Simulation summary

Within DFT-PBEsol, InGaAl2O6 (space group R-3) is found to have a cell volume per atom of 10.6 Å^3/atom.
monoclinic GaB3Sb2As2 (space group #8) ([010] axis strained by +2%, remaining dimensions unchanged) was studied in DFT-r2SCAN, where its average nearest-neighbour interatomic distance equals 2.203 angstrom, its shortest center-to-vertex distance in the B coordination polyhedron equals 2.108 angstrom and its longest B bond length in the first coordination shell equals 2.391 angstrom.
RbCu2VS4 (space group Ama2) (+2.25% shear strain between [100] and [010]) was studied in DFT-HSE06 (remark: without LO-TO splitting), where its ω_max(Γ) equals 495 cm^-1.
Within DFT-PBEsol, orthorhombic W2Ti intermetallic (space group #65) is found to have a DOS within ~0.2 eV of EF of 1.075 states/eV per atom, an orientationally averaged unscreened plasma frequency of 6.761 eV and a ρ × λ (directional average) of 5.898 10⁻¹⁶ Ω m².
Within DFT-r2SCAN, InAl3Sb2As2 (space group Cm) (+1.6% biaxial strain in the (010) plane, other dimensions held) (remark: without LO-TO splitting) is found to have an ω_max(Γ) of 337 cm^-1.
tetragonal Hf4Mn intermetallic (space group #87) was studied in PET-OMat-S (machine-learned potential), where its cell volume per atom equals 19.8 Å^3/atom.
tetragonal Ti8Mo2NiPd intermetallic (space group #139) was studied in EAM (force field) (remark: doubtful: the cell is unstable against strain in DFT), where its bulk modulus equals 138 GPa.
Within DFT-HSE06, trigonal V2Ru intermetallic (space group #164) is found to have a DOS within ~0.2 eV of EF of 0.318 states/eV per atom.
Within r2SCAN+rVV10, YCoAl5 (space group P4/mmm) (+3% uniaxial strain along [100], other dimensions held) is found to have a DOS within ~0.2 eV of EF of 0.264 states/eV per atom, an E_strained − E_unstrained of 9.676 meV per atom and a tension-positive uniaxial stress of 6.013 GPa.
Within PET-OMat-S (machine-learned potential), rhombohedral K2InTlI6 (potassium indium thallium iodide) (space group #146) (remark: without LO-TO splitting) is found to have an ω_max(Γ) of 116 cm^-1.
Within DFT-r2SCAN, monoclinic VAg2PO6 (space group #12) (-2% equibiaxial strain in (010)) is found to have an E_strained − E_unstrained of 4.263 meV per atom and a mean in-plane normal stress in the tension-positive convention of -2.919 GPa.
Within optB88-vdW, tetragonal RuPt intermetallic (space group #123) is found to have a calculated band gap of 0.00 eV.
Within DFT-HSE06, tetragonal NiGaGe (nickel gallium germanide) (space group #129) (remark: doubtful: it includes the strain energy of another functional's geometry) is found to have a formation energy from the elements of -0.27 eV per atom.
rhombohedral ordered Hg0.2Zn0.8Te (space group #160) (-1.5% [1-100] uniaxial strain) was studied in DFT-HSE06, where its lowest zone-centre optic mode frequency (negative when imaginary) equals 22.88 cm^-1.
Within mBEEF, trigonal CaAu2AgZn2 intermetallic (space group #164) (remark: doubtful: it includes the strain energy of another functional's geometry) is found to have a formation energy from the elements of -0.49 eV per atom.
Within MS0, orthorhombic TaHf3CN3 (space group #47) is found to have a formation energy from the elements of -1.35 eV per atom.